DFT results

tetragonal AlZn2Y2 (P4/mbm) was studied in r²SCAN, where its cell volume per atom equals 21.6 A^3/atom.
Within r²SCAN, monoclinic TaAm3O6 (P21/c) is found to have a cell volume per atom of 14.6 A^3/atom.